Computed values

optB88-vdW//r2SCAN+rVV10 predicts that MoCl5 adsorbed on a-Si$_2$N$_2$O surface with 1.7 NH$_2$ nm⁻², 3.4 OH nm⁻² and 3.4 NH nm⁻² (1.18 nm² surface unit cell) (remark: not checked against measurements; includes a surface proton's move; one patch of a glass that a learned potential made; the slab has a lower form) has a molecular adsorption energy (negative if bound) of -1.45 eV. ωB97X-D3(BJ) predicts that the gas-phase abstraction AlH(CH3)2 + H → AlH(CH2)(CH3) + H2 has a reacting C-H bond length in reactant 1 of 1.11 angstrom, a first-reactant Mayer bond order for the C–H bond that undergoes reaction of 0.93, a Hirshfeld charge q_Al in reactant 1 of 0.55 e and a Hirshfeld charge of the reaction-site C atom in the first reactant of -0.32 e. RPBE//rev-vdW-DF2 predicts that the reaction Pt(acac)2(g) + SiH4(g) → PtSi(s) + 2 CH3C(O)CHCCH2(g) + H2(g) + 2 H2O(g) (acac: acetylacetonate) (remark: this method missed its lab check, putting depositions too far uphill) has a reaction energy without zero-point or thermal corrections of 0.46 eV, a reaction free energy ΔG(T = 200 °C, p$_i$ = 1 bar for each gas) of -2.16 eV, a reaction free energy ΔG(T = 300 °C, p$_i$ = 1 bar for each gas) of -2.68 eV and a reaction free energy ΔG(T = 400 °C, p$_i$ = 1 bar for each gas) of -3.19 eV. r2SCAN ΔSCF on r2SCAN+rVV10 geometries predicts that a surface Al atom (bonded to H and 3 O; 0.6 Å above the adsorbate-free surface's top heavy atom) beside reacted SiH3(NEt2) (split into C4H12NSi (on Al and O) and H (on Al)) on bare α-Al$_2$O$_3$ (0001) substrate (at a coverage of 0.73/nm²) (remark: its lab check passed, but had no case like this; its calibration, in a metal, may not carry over; other products may be lower) has an E$_B$(Al 2p3/2) (adsorbate-free surface E$_{vac}$ = 0, calibrated to one experimental line) of 78.17 eV. DFT-r2SCAN gives a Zn atom (bonded to 4 O; 3.95 Å from the defect) at interstitial H (charge -1; as a hydroxyl; nearest metals Ga at 2.4 Å, Zn at 2.6 Å, In at 2.7 Å, In at 2.7 Å and Zn at 3.0 Å) in a-In–Ga–Zn–O with cation ratio In:Ga:Zn = 1:3:6 (remark: such values missed their lab check; a learned potential made the glass; metals trap two of the electrons, and in HSE06 such forms are almost never as stable as charge +1) a ⁶⁷Zn NMR quadrupolar coupling parameter C_Q of 15.0 MHz and an EFG tensor asymmetry of 0.83. HSE06 (relaxed in HSE06) predicts that F on O's site in amorphous In-Ga-Zn oxide (In:Ga:Zn = 3:2:1) (at an O site originally bonded to In at 2.08 Å, In at 2.13 Å, In at 2.27 Å) (remark: a learned potential made the glass; not checked against measurements; one site in one model) has an incorporation energy of ½F$_2$ into the O vacancy (initial charge 0, final charge +1, Fermi energy at the CBM, negative if exothermic) of -4.15 eV and an incorporation energy of ½F$_2$ into the O vacancy (initial charge +2, final charge +1, Fermi energy at the CBM, negative if exothermic) of -4.78 eV. HSE06 (relaxed in HSE06) gives an O vacancy with two H inside, in amorphous InGaO (cation ratio In:Ga = 1:2) (mean across sites) (remark: a learned potential made the glass; not checked against measurements) a minimum one-step diffusion barrier for H hopping between metal neighbors in the 0 charge state of 0.91 eV. r2SCAN + a Boltzmann size-effect model gives β-PdZn [P4/mmm, no. 123] (monocrystalline with (111) top facet, current flow in the plane of that facet and normal to [1$\bar{1}$0], zero surface specularity) (remark: not checked against measurements; its bulk resistivity comes from a calculation that missed its lab check) a thin-film resistivity at 295 K and 5 nm thickness of 10.8 uOhm cm, a thin-film resistivity at 295 K and 10 nm thickness of 7.40 uOhm cm and a thin-film resistivity at 295 K and 20 nm thickness of 5.42 uOhm cm. optB88-vdW//rev-vdW-DF2 gives CH_ad → C$_{ad}$ + H_ad on Al/Ir-terminated IrAl(110) (remark: not checked against measurements) a reaction energy relative to isolated adsorbed species, without coadsorbate interactions of 0.33 eV. optB88-vdW//rev-vdW-DF2 predicts that C(ads) on Mo(110) with an existing CO coverage of 7.1 nm⁻² (1.12 nm² surface supercell) (remark: the same calculation in rev-vdW-DF2 missed its lab check on clean surfaces; the layer rearranges into a higher form than its reference, and a lower one may exist) has an energy of formation from CH$_4$(g) and H$_2$(g) of 1.10 eV and a ΔΔE_ads vs. clean surface (positive = weaker binding) of 0.18 eV. DFT-r2SCAN predicts that H_i in a-In-Ga-Zn-O (In:Ga:Zn = 2:1:3) (E$_F$ at the CBM, referenced to ½H$_2$) (remark: a learned potential made the glass; not checked against measurements) has a sample-to-sample standard deviation of the lowest-energy-site formation energy, charge state +1 of 0.16 eV and a sample-to-sample standard deviation of the defect formation energy at the lowest-energy site (q = -1, only hydride configurations counted at q = -1) of 0.13 eV. DFT-r2SCAN predicts that an O atom (bonded to 3 In; 3.54 Å from the defect) at an O vacancy holding one H (charge +1; as H on metal; the missing O was bonded to 4 In; nearest metals In at 2.0 Å, In at 2.3 Å, In at 2.6 Å, In at 2.6 Å and In at 3.5 Å) in a-In–Ga–Zn–O with cation ratio In:Ga:Zn = 4:1:1 (remark: not checked against measurements; a learned potential made the glass; without the cell's charged background, about 0.2 eV higher per unit of positive charge; with the core hole its sign may differ) has an O 1s binding energy shift in the initial-state approximation, relative to the O mean in the pristine film of 0.44 eV and an initial-state chemical shift of the O 1s XPS binding energy from the same atom's defect-free value of 0.21 eV.